DFT results

At the r2SCAN+U level, CuPuF6 (P-1) shows an electrons per atom (filled shells, Cu 3d) of 9.1, a band centre from the valence band top (filled shells, Cu 3d) of -2.03 eV, an electrons per atom (filled shells, Pu 6d) of 1.1, a band centre from the valence band top (filled shells, Pu 6d) of -4.65 eV, an electrons per atom (filled shells, Pu 5f) of 4.6 and a band centre from the valence band top (filled shells, Pu 5f) of -1.94 eV.